DFT results

| compound | method | remark | standard deviation among sites of the thermodynamic charge transition level (+1/-1) [eV] | standard deviation among sites of the charge-state transition level (+1/-1), after any energetically downhill hop in either charge state [eV] |
|---|---|---|---|---|
| interstitial H in amorphous In-Ga-Mg oxide (In:Ga:Mg = 1:1:1) | DD-PBE0 | a learned potential made the glass; not checked against measurements; some of its traps are shallow in r2SCAN, and may ionise in a larger cell | 0.19 | 0.17 |